Simulation summary

According to r2SCAN ΔSCF on r2SCAN+rVV10 geometries, a surface Ru atom (bonded to 9 Ru, and to N of the adsorbate; 0.9 Å below the adsorbate-free surface's top heavy atom) beside intact adsorbed NO on O(2×2)/Ru(0001) surface with hcp-site O at 1/4 ML coverage (coverage 0.99 × 10¹⁴ cm⁻²) has a core-level Ru 3d5/2 binding energy (from the Fermi level, calibrated to one measured line) of 280.39 eV, a core-level Ru 3d5/2 binding-energy shift (relative to the substrate's own line) of 0.39 eV, an initial-state part of the Ru 3d5/2 shift (relative to the substrate's own line) of 0.13 eV and a final-state (screening) part of the Ru 3d5/2 shift (relative to the substrate's own line) of 0.26 eV. According to RPBE ΔSCF on r2SCAN+rVV10 geometries, a Ru atom (in C8H10O2Ru; bonded to 6 C, and to 2 Al of the surface) of reacted tricarbonyl(2,3-dimethylbutadiene)ruthenium (split into C8H10O2Ru (on Al and Ru) and CO (on Ru)) on clean RuAl(110) (coverage 1.00 × 10¹⁴ cm⁻²) (remark: its lab check passed, but had no case like this; its calibration, in a metal, may not carry over; other products may be lower; less sure for a transition metal in a compound) has a core-level Ru 3d5/2 binding energy (from the Fermi level, calibrated to one measured line) of 279.78 eV.